First-principles data

We ran DFT-r2SCAN on Yb₃Si₅ on top of 4H-SiC(0001̄) and found that its interface energy is 1.71 J/m².